DFT results

amorphous oxide of Ga and Zn in the atomic ratio 1:2, Ga atom (bonded to 4 O; 3.44 Å from the defect) at interstitial H (charge -1; as a hydroxyl; nearest metals Zn at 2.4 Å, Zn at 2.5 Å, Zn at 2.6 Å, Zn at 2.6 Å and Ga at 3.2 Å) | r2SCAN (remark: such values missed their lab check; a learned potential made the glass; metals trap two of the electrons, and in HSE06 such forms are almost never as stable as charge +1; includes a lasting rearrangement of the glass) | quadrupole coupling C_Q of ⁷¹Ga 19.0 MHz | field-gradient asymmetry η 0.33
amorphous In-Ga-Zn oxide (In:Ga:Zn = 4:2:3), Ga atom (bonded to 4 O; 3.29 Å from the defect) at an O vacancy with one H 2.2 Å away (charge -1; as H on metal; the missing O was bonded to 2 In and 2 Ga; the metals nearest to the vacant site are In at 1.5 Å, Zn at 1.7 Å, In at 2.3 Å, Ga at 2.8 Å and Ga at 3.7 Å) | LAK on r2SCAN geometries (remark: such values missed their lab check; a learned potential made the glass; metals trap two of the electrons, and in HSE06 such forms are almost never as stable as charge +1) | quadrupole coupling C_Q of ⁷¹Ga -5.7 MHz
a-InGaZnO (In:Ga:Zn = 1:2:1), Ga atom (bonded to 5 O; 3.37 Å from the defect) at an O vacancy (charge +2; the missing O was bonded to 2 Ga and 2 Zn; nearest metals Ga at 2.1 Å, Zn at 2.2 Å, Zn at 2.5 Å, Ga at 2.6 Å and Ga at 3.4 Å) | LAK on r2SCAN geometries (remark: such values missed their lab check; a learned potential made the glass) | quadrupole coupling C_Q of ⁷¹Ga 20.9 MHz
amorphous Ga2O3, Ga atom (bonded to 5 O; 3.71 Å from the defect) at an O vacancy with one H 2.4 Å away (charge -1; as H on metal; the missing O was bonded to 4 Ga; the metals nearest to the vacant site are Ga at 1.2 Å, Ga at 1.5 Å, Ga at 3.2 Å, Ga at 3.4 Å and Ga at 3.4 Å) | HSE06 on r2SCAN geometries (remark: such values missed their lab check; a learned potential made the glass; metals trap two of the electrons) | quadrupole coupling C_Q of ⁷¹Ga 7.4 MHz
amorphous oxide of Ga and Zn in the atomic ratio 1:1, Ga atom (bonded to 4 O at 1.80 to 1.94 Å), defect-free, quenched sample 6 | HSE06 on r2SCAN geometries (remark: such values missed their lab check; a learned potential made the glass) | quadrupole coupling C_Q of ⁷¹Ga 28.1 MHz
amorphous oxide of In and Ga in the atomic ratio 1:1, Ga atom (bonded to 5 O; 2.35 Å from the defect) at interstitial H (charge +1; as a hydroxyl; nearest metals Ga at 2.4 Å, Ga at 2.4 Å, In at 2.8 Å, In at 2.9 Å and Ga at 3.0 Å) | HSE06 on r2SCAN geometries (remark: such values missed their lab check; a learned potential made the glass; includes a lasting rearrangement of the glass) | quadrupole coupling C_Q of ⁷¹Ga 15.0 MHz
amorphous In-Ga oxide (In:Ga = 1:5), Ga atom (bonded to 4 O; 3.80 Å from the defect) at an O vacancy (charge +2; the missing O was bonded to 1 In and 2 Ga; nearest metals Ga at 2.1 Å, Ga at 2.3 Å, In at 2.4 Å, Ga at 3.1 Å and Ga at 3.2 Å) | r2SCAN (remark: such values missed their lab check; a learned potential made the glass; includes a lasting rearrangement of the glass) | quadrupole coupling C_Q of ⁷¹Ga -23.1 MHz | field-gradient asymmetry η 0.57
amorphous oxide of In and Ga in the atomic ratio 1:2, Ga atom (bonded to 4 O; 3.92 Å from the defect) at an O vacancy (charge 0; the missing O was bonded to 3 Ga; nearest metals Ga at 1.6 Å, Ga at 1.7 Å, Ga at 2.3 Å, Ga at 2.9 Å and Ga at 3.1 Å) | HSE06 on r2SCAN geometries (remark: such values missed their lab check; a learned potential made the glass) | quadrupole coupling C_Q of ⁷¹Ga -32.3 MHz
a-InGaZnO (In:Ga:Zn = 1:4:1), Ga atom (bonded to 4 O; 3.91 Å from the defect) at interstitial H (charge +1; as a hydroxyl; nearest metals Ga at 2.5 Å, Ga at 2.6 Å, Ga at 2.6 Å, Ga at 3.1 Å and Ga at 3.2 Å) | HSE06 on r2SCAN geometries (remark: such values missed their lab check; a learned potential made the glass; the sign means little, as η is near 1) | quadrupole coupling C_Q of ⁷¹Ga 17.3 MHz
a-InGaZnO (In:Ga:Zn = 2:3:1), Ga atom (bonded to 4 O; 3.50 Å from the defect) at interstitial H (charge -1; as a hydroxyl; nearest metals In at 2.3 Å, Ga at 2.5 Å, Ga at 2.6 Å, Ga at 2.7 Å and Zn at 3.0 Å) | LAK on r2SCAN geometries (remark: such values missed their lab check; a learned potential made the glass; metals trap two of the electrons, and in HSE06 such forms are almost never as stable as charge +1; includes a lasting rearrangement of the glass; the sign means little, as η is near 1) | quadrupole coupling C_Q of ⁷¹Ga -19.6 MHz
amorphous oxide of Ga and Zn in the atomic ratio 2:1, Ga atom (bonded to 4 O; 3.51 Å from the defect) at interstitial H (charge -1; as H on metal; nearest metals Zn at 1.6 Å, Zn at 1.7 Å, Zn at 2.8 Å, Ga at 3.0 Å and Zn at 3.1 Å) | HSE06 on r2SCAN geometries (remark: such values missed their lab check; a learned potential made the glass; usually not the lowest form at this charge) | quadrupole coupling C_Q of ⁷¹Ga 14.7 MHz
amorphous oxide of Ga and Zn in the atomic ratio 5:1, Ga atom (bonded to 4 O; 3.08 Å from the defect) at an O vacancy with one H 2.4 Å away (charge -1; as H on metal; the missing O was bonded to 3 Ga; the metals nearest to the vacant site are Ga at 1.5 Å, Ga at 1.7 Å, Ga at 2.1 Å, Ga at 3.1 Å and Zn at 3.4 Å) | LAK on r2SCAN geometries (remark: such values missed their lab check; a learned potential made the glass; metals trap two of the electrons) | quadrupole coupling C_Q of ⁷¹Ga 11.8 MHz
amorphous oxide of In and Ga in the atomic ratio 2:1, Ga atom (neighbours O at 1.87, 1.91, 1.92, 1.92 and 2.17 Å; nearest metal Ga at 2.94 Å; 3.84 Å from the defect) at interstitial H (charge +1; as a hydroxyl; nearest metals In at 2.3 Å, In at 2.6 Å, In at 2.7 Å, In at 2.7 Å and Ga at 3.0 Å) | r2SCAN (remark: such values missed their lab check; a learned potential made the glass) | quadrupole coupling C_Q of ⁷¹Ga 21.7 MHz | field-gradient asymmetry η 0.45
amorphous In-Ga-Zn oxide (In:Ga:Zn = 3:2:1), Ga atom (bonded to 4 O; 3.40 Å from the defect) at an O vacancy holding two H (charge +2; as one H on metal and a hydroxyl; the missing O was bonded to 2 In and 1 Ga; nearest metals In at 2.0 Å, In at 2.1 Å, Ga at 2.8 Å, Ga at 3.0 Å and Ga at 3.4 Å) | LAK on r2SCAN geometries (remark: such values missed their lab check; a learned potential made the glass) | quadrupole coupling C_Q of ⁷¹Ga 20.0 MHz
a-InGaZnO (In:Ga:Zn = 3:1:1), Ga atom (bonded to 5 O; to 4 O without the defect; 3.27 Å from the defect) at an O vacancy with one H 3.9 Å away (charge -1; as H on metal; the missing O was bonded to 2 In and 1 Zn; the metals nearest to the vacant site are Ga at 1.1 Å, Zn at 1.8 Å, Zn at 2.0 Å, In at 3.3 Å and Zn at 3.4 Å) | HSE06 on r2SCAN geometries (remark: such values missed their lab check; a learned potential made the glass; it may ionize in a larger cell; metals trap two of the electrons, and in HSE06 such forms are almost never as stable as charge +1) | quadrupole coupling C_Q of ⁷¹Ga 25.5 MHz
amorphous In-Ga-Zn oxide (In:Ga:Zn = 1:3:2), Ga atom (bonded to 4 O; 1.57 Å from the defect) at an O vacancy (charge +2; the missing O was bonded to 2 Ga; nearest metals Ga at 1.6 Å, Ga at 2.7 Å, Zn at 2.8 Å, Ga at 3.1 Å and In at 3.5 Å) | r2SCAN (remark: such values missed their lab check; a learned potential made the glass; includes a lasting rearrangement of the glass) | quadrupole coupling C_Q of ⁷¹Ga -16.5 MHz | field-gradient asymmetry η 0.38
a-InGaZnO (In:Ga:Zn = 3:1:2), Ga atom (with a share of the trapped electrons; neighbours O at 1.91, 1.91 and 1.93 Å; nearest metal Zn at 2.42 Å; 1.98 Å from the defect) at an O vacancy holding one H (charge -1; as H on metal; the missing O was bonded to 1 In, 1 Ga and 2 Zn; nearest metals Ga at 2.0 Å, Zn at 2.1 Å, Zn at 2.1 Å, In at 2.5 Å and Ga at 3.3 Å) | r2SCAN (remark: such values missed their lab check; a learned potential made the glass; it may ionize in a larger cell; metals trap two of the electrons, and in HSE06 such forms are almost never as stable as charge +1; the sign means little, as η is near 1) | quadrupole coupling C_Q of ⁷¹Ga -16.4 MHz | field-gradient asymmetry η 0.95
a-InGaZnO (In:Ga:Zn = 1:3:6), Ga atom (bonded to 4 O; 3.97 Å from the defect) at an O vacancy (charge 0; the missing O was bonded to 2 Ga and 2 Zn; nearest metals Ga at 1.5 Å, Zn at 1.6 Å, Zn at 2.3 Å, Ga at 2.7 Å and Ga at 3.5 Å) | r2SCAN (remark: such values missed their lab check; a learned potential made the glass) | quadrupole coupling C_Q of ⁷¹Ga 15.2 MHz | field-gradient asymmetry η 0.61
a-InGaZnO (In:Ga:Zn = 4:1:1), Ga atom (bonded to 5 O; 3.86 Å from the defect) at interstitial H (charge -1; as H on metal; nearest metals Zn at 1.6 Å, In at 2.4 Å, Ga at 2.9 Å, In at 3.0 Å and In at 3.0 Å) | HSE06 on r2SCAN geometries (remark: such values missed their lab check; a learned potential made the glass; usually not the lowest form at this charge) | quadrupole coupling C_Q of ⁷¹Ga 16.7 MHz